DFT results

## Ni4Co4Mn4GeSi3 in P4mm, neutral Co vacancy (VCo)
r²SCAN results
net moment change per monovacancy (ΔM_vac): -2.2 μB